DFT-PBEsol predicts that a neutral missing Co atom (next to 12 Co) in Co7 Ir1 (Fm-3m) (Ir-rich case, periodic cell with 32 atoms) has a ΔEf of 1.96 eV.